DFT results

Crystal, Space group, Case, Method, Result
Ga2Te2S3, C2/m, -, r²SCAN+D3(BJ), average Te nearest-neighbor distance 2.535 Å; average S nearest-neighbor distance 2.473 Å
Pt5Cu, C2/m, "(100)-oriented surface, thickness t = 5.8 Å", DFT-r2SCAN, E_vac − EF 5.8 eV
TaWMo3N5, P3m1, "neutral Ta vacancy, 40-atom cell, from the pure elements", DFT-r2SCAN, E_f 1.6 eV
InAl4N5, I4/m, -, DFT-HSE06, unit cell dimension a 6.592 Å; cell length c 4.211 Å; calculated density 5.313 g cm⁻³; ⟨dNN⟩ 1.988 Å; average nearest-neighbor distance around In (CN = 6) 2.179 Å